Simulation summary

[ωB97X-D3(BJ)] vapor-phase conversion of HfF4 and SiCl(CH3)3 into HfClF3 and SiF(CH3)3 by exchange of ligands: entropy of activation at 298 K and 1 bar (singlet pathway, from separated reactants) = -155.9 J/(mol K), ZPE correction to the singlet barrier height measured from the isolated reactants = 3.2 kJ/mol
[HSE06 hybrid DFT] O vacancy with added S near the interface of amorphous Al2O3 on β-Ga2O3(-201), at a depth of 1.1 Å in amorphous Al2O3 from interface 1 (remark: one site in one model; this method missed its lab check): isotropic hyperfine coupling constant A_iso of the 33S nucleus with the most spin density, charge state +1 = 43.4 MHz
[r2SCAN meta-GGA] AlTiN2 in I41/amd, B at an interstitial site (B_i), ground-state configuration, B adjacent to 3 N and 1 Al: energy quantum of the softest of the three localised boron vibrations with the host held fixed = 98 meV, intermediate ħω of the three localized B modes in a rigid host lattice = 100 meV, highest vibrational mode energy ħω of B (host atoms fixed) = 107 meV
[ωB97X-D3(BJ)] silyl-transfer reaction HfI4 + Si2Cl6 → Hf(SiCl3)I3 + SiCl3I in the gas phase: distance between the Hf and I atoms of the reacting bond in the first reactant = 2.64 Å, Mayer bond order (MBO) of the reactive Hf–I bond in the first reactant = 1.26, Hf Hirshfeld charge (first reactant) = 0.39 e, second-reactant Si-Si bond length for the bond that reacts = 2.31 Å, Si-Si Mayer bond order (reacting bond, second reactant) = 0.90, Hirshfeld stockholder charge on the Si atom where the second reactant reacts = 0.24 e
[r2SCAN ΔSCF on r2SCAN+rVV10 geometries] bare Ir(111), C atom (bonded to 3 C) of intact adsorbed (1,5-cyclooctadiene)(ethylcyclopentadienyl)iridium, coverage 0.63 per nm² (remark: not checked against measurements; partly dissociated, with a bond stretched by over 18%; a charge-transfer final state, so the main line may lie higher): core-level C 1s binding-energy shift (relative to C bonded to 3 C and Ir in gaseous Ir(EtCp)(cod), after adding the adsorbate-free surface's work function) = -1.31 eV, final-state (screening) part of the C 1s shift (relative to C bonded to 3 C and Ir in gaseous Ir(EtCp)(cod), after adding the adsorbate-free surface's work function) = -2.60 eV
[PBE0-D3(BJ) on r2SCAN+rVV10 geometries] compacted SiO2 glass, reaction Si-O + H2 → Si-H + H-O of one molecule with one Si-O bond, one typical bond, r = 1.62 Å, θ(Si–O–Si) = 137°, nearest neighbors of attacked Si: 4 O, of leaving O: 2 Si (remark: the glass is a bond-switching model): computed Eg(Γ) before the molecule arrives = 8.19 eV, computed zone-centre energy gap of the cell before the neighbouring molecule reacts = 8.23 eV, computed electronic gap of the cell at k = 0 in the transition state (TS) = 6.94 eV, computed Γ-point electronic gap of the cell in the reaction's final state = 7.88 eV
[LAK on r2SCAN geometries] amorphous In-Ga-Zn oxide (In:Ga:Zn = 2:3:1), Ga atom (bonded to 4 O at 1.84 to 1.91 Å), defect-free, quenched sample 7 (remark: such values missed their lab check; a learned potential made the glass; the sign means little, as η is near 1): ⁷¹Ga quadrupole coupling constant (C_Q) = -18.0 MHz
[HSE06 hybrid DFT] 4H-SiC in P63mc, vanadium (V, which isn't a vacancy) on Si's site next to a vacancy of C, 4H polytype, charge 0, spin 1/2, on the hexagonal site of C and the hexagonal site of Si, about Cs symmetry, nucleus: C with 4 Si at 1.87 to 1.89 Å, 3.46 Å from the atom with the most spin, mean of 2 alike: smallest-magnitude principal value of the ¹³C hyperfine tensor = -12.3 MHz, ¹³C hyperfine tensor eigenvalue with the second-largest absolute value = -12.6 MHz, largest-magnitude principal component of the carbon-13 HFC tensor = -18.0 MHz, core polarisation term of the ¹³C isotropic HFCC = 1.88 MHz
[LAK on r2SCAN geometries] InAlP2 (P-4m2) with Mg on 3.12% of the Al sites (3.4×10²⁰ cm⁻³), ordered alloy, periodic array of neutral dopants, at the undoped r2SCAN lattice, no spin-orbit coupling (remark: the same calculation in HSE06 missed its lab check): optical (conductivity) effective mass of holes in the c direction (undoped host, RBA, same carrier density) = 0.749 mₑ, Drude optical mass transverse to c for the rigid valence bands of the undoped host with the same number of holes = 0.591 mₑ
[DFT-LDA] (Al, W) co-doped monoclinic HfO2 (P21/c) with 12.5% Al and 6.25% W on the cation sites, zero pressure, one Hf26Al4W2O64 SQS (remark: not checked against measurements): computed band gap (counting any defect levels) = 2.40 eV
[HSE06 on r2SCAN geometries] Ag interstitial in a-Zn2SiO4, net charge -1, Fermi energy at midgap, cell average over ground-state sites (remark: not checked against measurements; a learned potential made the glass): solution energy with a gas-phase Ag atom as reference = 1.02 eV
[r2SCAN on r2SCAN+rVV10 geometries] a-InGaZnO4 with OH coverage of 6.9 nm⁻², surface Ga atom (bonded to 3 O, and to O of the adsorbate; 1.5 Å below the adsorbate-free surface's top heavy atom) beside the adsorbed product of the step O-SnBr3* + H2O → O-SnBr2(OH)* + HBr (earlier: SnBr4 binds at O-H and loses Br as HBr), 0.86 nm⁻² coverage (remark: one small patch, and a learned potential made the glass; the surface is metastable, as it has a lower form; the product may have lower forms): Bader charge on Ga in the ground state = 1.91 e, net Bader charge of the core-ionized gallium atom, core-hole charge included = 2.30 e
[r2SCAN with a full core hole] amorphous In-Ga-O with In:Ga = 2:1, O atom (neighbours Ga at 1.84 Å (which has 4 O), In at 2.19 Å (5 O), In at 2.44 Å (5 O), In at 2.44 Å (6 O); 2.33 Å from the defect) at an O vacancy (charge 0; the missing O was bonded to 2 In and 2 Ga; nearest metals Ga at 1.6 Å, In at 2.1 Å, Ga at 2.2 Å, In at 2.4 Å and Ga at 3.4 Å) (remark: such values missed their lab check; a learned potential made the glass; the structure isn't a minimum in HSE06): ΔE_onset (O K-edge XAS, relative to the same atom without the defect) = -0.29 eV, ΔE_centroid (O K-edge XAS, relative to the same atom without the defect) = -0.18 eV
[HSE06 hybrid DFT] t-phase ZrO2 (space group P42/nmc) with 6.25 cation% Y and 3.12 cation% W, zero pressure, one Zr29Y2WO64 SQS (remark: not checked against measurements): ε∞ (mean) = 4.70
[r2SCAN meta-GGA] substitutional Sb on a Si site at the tetragonal MoSi2(110)/bcc Ta(110) coincidence interface, solute coverage 1 atom per 1.06 nm², 3:7 coincidence cell, 24.7° rotation, Ta strained 1.4% and -3.1% (remark: not checked against measurements; an idealized interface, with no sites tried inside the Ta; the conductor would break within itself first): fracture-surface segregation energy of a substitutional solute relative to bulk MoSi2, solute on the MoSi2 side (negative if bound) = -2.60 eV
[r2SCAN meta-GGA] amorphous Ga-Zn-O with Ga:Zn = 1:1, O atom (bonded to 3 Ga; 3.40 Å from the defect) at interstitial H (charge +1; as a hydroxyl; nearest metals Ga at 2.4 Å, Ga at 2.5 Å, Zn at 2.8 Å, Zn at 2.8 Å and Ga at 3.0 Å) (remark: not checked against measurements; a learned potential made the glass; without the cell's charged background, about 0.2 eV higher per unit of positive charge; with the core hole its sign may differ): initial-state O 1s core-level binding energy shift relative to the O average in the defect-free film = 0.37 eV, ΔEB(O 1s, initial state) with respect to the same site in the defect-free cell = 0.22 eV
[r2SCAN on PBEsol geometries] a-Ir48Ta12N40, prepared by the melt-quenching technique (remark: some light atoms bonded to each other; its elements have begun to separate, so it may depend on the cell's size; not fully relaxed; a learned potential made the glass): approximate fractional Ir character of the projected DOS at εF = 83 %, approximate fractional Ta character of the projected DOS at εF = 8 %, approximate fractional N character of the projected DOS at εF = 9 %
[rev-vdW-DF2//r2SCAN+rVV10] α-AlF3(01-12) plus one AlF3 unit, ligand transfer F* + AlCl3 → Cl* + AlFCl2, which hands Cl to the added Al atom (originally bonded to 5 F), 1.92 nm² surface cell (remark: r2SCAN+rVV10 missed its lab check on barriers; a higher saddle may lie on the way; a lower path may exist; the barrier may be largely the molecule's release from another site): activation energy Ea, referenced to the adsorbed state = 1.70 eV, ETS − E_separated reactants = -0.40 eV, reverse reaction barrier with the products still adsorbed = 0.83 eV
[r2SCAN-D4/SMD//B3LYP-D4 with no outer waters] the aqueous conversion of [SnI(H2O)5]⁺ (pentagonal pyramidal, singlet) to [SnI(H2O)2]⁺ (trigonal pyramidal, singlet), balanced by liquid water (remark: not checked against measurements; a structure keeps a stray imaginary mode): ΔG°(25 °C) = -10.0 kJ/mol
[HSE06 ΔSCF on r2SCAN+rVV10 geometries] (100)-oriented Si0.5Ge0.5 in the 2×1 dimer reconstruction with one chemisorbed Cl at every dimer atom, Al atom (in CH3AlCl; bonded to C and Cl, and to 2 Cl of the surface) of reacted AlMe2Cl (split into CH3AlCl2 (with Cl from the slab, on Cl) and CH3 (on Si)), 0.82 nm⁻² coverage (remark: not checked against measurements; one random arrangement of the alloy; other products may be lower): Al 2p3/2 binding energy shift relative to Al bonded to 2 C and Cl in gas-phase AlMe2Cl = -0.71 eV
[r2SCAN with semicore states] amorphous phase of In-Ga-Zn-O with 4:1:1 cation stoichiometry, O atom (bonded to 2 In and 2 Ga at 1.89 to 2.61 Å), pristine, quenched model 7 (remark: such values missed their lab check; a learned potential made the glass): ¹⁷O quadrupolar coupling constant C_Q = 4.59 MHz
[RPBE on r2SCAN geometries] Ni2Al3 in P-3m1, Rh on Ni's site (remark: not checked against measurements): solution energy of Rh relative to bulk Rh and bulk Ni = -0.51 eV
[LAK on r2SCAN geometries] wurtzite CdSe (P6₃mc) in which 1.39% of the Se sites hold I, a dopant density of 2.4×10²⁰ cm⁻³, periodic dopant array, charge state q = 0, cell fixed to the undoped r2SCAN+rVV10 lattice, no SOC (remark: the same calculation in HSE06 missed its lab check): optical effective mass along the c axis (undoped host, rigid bands, same electron concentration) = 0.252 mₑ, rigid-band optical mass m*_opt perpendicular to c of the undoped crystal at matched electron density = 0.278 mₑ
[r2SCAN+rVV10] β-Si3N4(0001) slab with 6.0 NH2 and 6.0 NH surface sites per nm², reaction N-H* + AlMe2Cl → N-AlMe2* + HCl (first ligand exchange), 1.50 nm² supercell: E_HOMO (slab, vs. vacuum, before reaction) = -4.24 eV, vacuum-referenced LUMO level of the slab prior to the reaction = -0.54 eV, post-reaction HOMO level of the slab relative to E_vac (any gaseous by-product removed) = -4.85 eV, vacuum-aligned lowest empty level of the slab after reaction and purge of any gaseous product = -0.99 eV